{"compound": "amorphous SiO2 with 4.1 OH per nm²", "system": "reaction O-H* + Ru(tmm)(CO)3 → O-Ru(CO)3(tmm·H)* (Ru(tmm)(CO)3 = tricarbonyl(trimethylenemethane)ruthenium) at a full inhibitor layer of 2,2,6,6-tetramethyl-3,5-heptanedione (enol) (bound by Hthd + OH* → C11H19O2* + H2O; 1.4 per nm²), 1.45 nm² cell, gas at 10 Pa", "method": "transition-state theory on rev-vdW-DF2//r2SCAN+rVV10", "remark": "not checked against measurements; an unconfirmed saddle; one patch of a glass that a learned potential made; the reference layer relaxed to a lower form; the slab has a lower form; with estimated vibrations", "Arrhenius Ea of the reaction from the adsorbed state at 250 °C [eV]": 1.98, "log10[k(250 °C)/s⁻¹] for the adsorbed precursor state reacting": -7.1, "log10 kr (reverse reaction, kr in s⁻¹) at 250 °C": 5.8, "log10 of forward reaction events per site per second at 250 °C, disregarding the reverse reaction": -16.8}
{"compound": "β-Si3N4(0001) with 6.0 OH/nm² and 6.0 NH/nm²", "system": "reaction O-H* + Ru(tmm)(CO)3 → O-Ru(CO)3(tmm·H)* (Ru(tmm)(CO)3 = tricarbonyl(trimethylenemethane)ruthenium) at a full inhibitor layer of (dimethylamino)trimethylsilane (bound by SiMe3(NMe2) + H* → SiC3H9* + C2H7N; 2.0 per nm²), less one molecule per cell,, 1.50 nm² cell, gas at 10 Pa", "method": "transition-state theory on HSE06-D3(BJ)//r2SCAN+rVV10", "remark": "not checked against measurements; the slab has a lower form; with estimated vibrations", "Arrhenius Ea of the reaction from the adsorbed state at 250 °C [eV]": 1.38, "log10[k(250 °C)/s⁻¹] for the adsorbed precursor state reacting": -0.7, "log10 kr (reverse reaction, kr in s⁻¹) at 250 °C": 1.6, "log10 of forward reaction events per site per second at 250 °C, disregarding the reverse reaction": -8.2}
{"compound": "amorphous Al2O3 with 7.2 OH per nm²", "system": "reaction O-H* + MoO2Cl2 → O-MoO2Cl* + HCl at a full inhibitor layer of bis(dimethylamino)dimethylsilane (bound by SiMe2(NMe2)2 + H* → SiC4H12N* + C2H7N; 1.8 per nm²), less one molecule per cell,, 1.11 nm² cell, gas at 10 Pa", "method": "transition-state theory on r2SCAN+rVV10", "remark": "not checked against measurements; one patch of a glass that a learned potential made; the slab has a lower form; with estimated vibrations", "Arrhenius Ea of the reaction from the adsorbed state at 400 °C [eV]": 0.70, "log10 A (s⁻¹), reaction from the adsorbed state, 400 °C": 13.2, "log10[k(400 °C)/s⁻¹] for the adsorbed precursor state reacting": 8.0, "log10 kr (reverse reaction, kr in s⁻¹) at 400 °C": 8.9, "Arrhenius desorption energy E_des of the gaseous product, T = 400 °C [eV]": 0.45, "base-10 logarithm of the Arrhenius A factor for release of the gaseous product from the surface, in s⁻¹, at 400 °C": 15.5}